formula, space group, method, result
rhombohedral Ac4Ir2Se, #166, r²SCAN+rVV10, EFG tensor eigenvalue Vzz for Se 0.68 ×10²¹ V/m²; Se-site field-gradient asymmetry parameter 0.00
MgHf6Zr, Amm2, r2SCAN, EFG tensor eigenvalue Vzz for Mg 0.61 ×10²¹ V/m²; Mg-site field-gradient asymmetry parameter 0.03; modulus of the magnesium nuclear quadrupole coupling e²Qq/h 2.91 MHz; frequency of the uppermost Mg NQR line 0.874 MHz; EFG tensor eigenvalue Vzz for Zr 5.47 ×10²¹ V/m²; Zr-site field-gradient asymmetry parameter 0.32